When Sr<sub>2</sub>Ni<sub>3</sub>P<sub>4</sub> [P-4m2] (lattice parameters set to Ca<sub>2</sub>Ni<sub>3</sub>P<sub>4</sub> values) is calculated with DFT-LDA, the D(E) averaged from about 0.2 eV below to about 0.2 eV above E<sub>F</sub> is 0.430 states/eV per atom.

We ran HSE06 hybrid DFT on ZnInAlS<sub>4</sub> [I-4] and found that its ΔE<sub>f</sub> is -0.98 eV/atom.